First-principles data

| Crystal | Space group | Functional | Result |
|---|---|---|---|
| CaMo2O4 | Pnma | r2SCAN+U | electron effective mass along the c axis 3.4 m_e; me*[010] 4.0 m_e; electron effective mass along the a axis 4.3 m_e |
| ZrTaNb3 | Cmcm | r²SCAN | mean Bader charge on zirconium atoms 0.73 e; mean Bader charge on tantalum atoms -0.12 e; mean Bader charge on niobium atoms -0.20 e |
| Ra3MnTa2O9 | P-3m1 | r2SCAN+U shifted to the HSE06 gap | ordinary index no at 589 nm (E ⊥ c) 2.13; refractive index for 589 nm light polarised parallel to the c-axis 2.11 |
| WMo | Cmmm | r²SCAN | 44 component of the elastic stiffness tensor in Voigt notation 172 GPa; 55 component of the elastic stiffness tensor in Voigt notation 128 GPa; 66 component of the elastic stiffness tensor in Voigt notation 129 GPa |
| Sr4AgSn8 | Pmm2 | r²SCAN | formation energy from the elements -0.45 eV atom⁻¹ |
| Gd1 I6 K2 Tl1 | #5 | r2SCAN+rVV10 | 4f orbital population per Gd atom (occupied states) 7.1; centroid of the occupied Gd 4f PDOS (E_VBM = 0) -4.54 eV; 5p orbital population per I atom (occupied states) 5.4; centroid of the occupied I 5p PDOS (E_VBM = 0) -1.14 eV |
| Ni2 Ta1 Zr1 | #38 | r²SCAN | density of states at the Fermi level with spin-orbit coupling 0.81 per eV per atom; cohesive energy with SOC 5.85 eV atom⁻¹ |
| Ag1 Au1 Cl4 | #15 | r2SCAN+rVV10 shifted to the HSE06 gap | computed excess of the optical onset over the energy gap 0.41 eV; direct absorption edge (α = 10 μm⁻¹) 2.47 eV; absorption coefficient at 589 nm from direct transitions 0.28 per μm; theoretical maximum power conversion efficiency of a 0.5 μm thick solar cell from direct absorption 15.2 % |